First-principles data

## SiSb2Te4 (R-3m, #166), isolated sheet, layer count 2
r2SCAN+rVV10 results
ionisation energy: 4.54 eV

## Sn2Si6C7Ge (Cm, #8), neutral Si vacancy (site 6 of 6), simulation box of 32 atoms
GGA-PBEsol results
remark: doubtful: the cell, or its vacuum, may be too small for this result
N(E) within ~0.4 eV of EF: 0.105 states/eV per atom

## Pb2SnS2Te (P-3m1, #164)
PET-OMat-S (machine-learned potential) results
arithmetic mean of the Voigt and Reuss shear moduli: 23.40 GPa
aggregate Young's modulus Y (VRH): 60.17 GPa
elastic stiffness coefficient c11: 76.82 GPa
elastic stiffness coefficient c12: 28.44 GPa
elastic stiffness coefficient c13: 36.97 GPa
elastic stiffness coefficient c33: 63.41 GPa

## TaAl2 (Pnma, #62)
GGA-PBEsol results
N(E) within ~0.4 eV of EF: 0.404 states/eV per atom

## RhP3 (Im-3, #204), neutral P vacancy, 32-atom simulation cell, Rh-rich chemical potentials
r2SCAN+SOC results
remark: doubtful: it includes the strain energy of another functional's geometry
formation energy: 2.62 eV

## AgSbS (Pnma, #62), (100) surface plane, 6.2 Å thick
mBEEF results
ionisation energy: 5.03 eV

## Ba4Nb2O9 (P63/m), Sn substituting for Nb, 1 in 4
r2SCAN meta-GGA results
length of lattice vector a: 6.103 angstrom
c-axis length: 16.63 angstrom
average distance from the impurity site to the 3 nearest atoms: 2.009 angstrom
volume change per atom: 0.953 %

## KHI2 (I4/mcm), (100) surface, 11.8 Å film
HSE12s results
remark: doubtful: it includes the strain energy of another functional's geometry
surface energy per unit area: 0.06 J/m²

## Ca6AuZn5 (Cmmm, #65), (100) surface plane, 7.7 Å thick
GGA-PBEsol results
surface energy per unit area: 0.79 J/m²

## TmPd2Sn (Fm-3m)
GGA-PBEsol results
theoretical band gap: 0.00 eV
observed: band gap 0 eV (D0_3 (BiF3 type), a metal, no gap)

## Y8CSe3S4 (R-3m, #166), neutral S vacancy (site 2 of 2), 32-atom host supercell, chemical potentials taken from the elemental phases
r2SCAN meta-GGA results
formation energy: 4.84 eV

## ordered Nb2WSi0.5Ge1.5 (Amm2, #38)
rev-vdW-DF2 results
remark: doubtful: it includes the strain energy of another functional's geometry
mixing energy relative to Nb2WSi2 and Nb2WGe2 in the P4/mbm structure: 0.526 meV atom⁻¹